fluorine (I4/m, tetragonal), under 8 GPa pressure
functional: r2SCAN+D3(BJ)
cell length a: 8.100 Å
lattice parameter c: 2.606 Å
ρ: 2.952 g/cm^3
⟨dNN⟩: 1.415 Å
shortest bond length from F to its first coordination sphere: 1.415 Å
longest F–X distance (X = first-shell neighbor): 1.415 Å
experiment: F2 (solid) at ambient pressure: density 1.9 g/cm³